Computed values

LC-ωPBE run on Al6Sr4O12Te [I-43m] finished: theoretical minimum direct band gap = 8.679 eV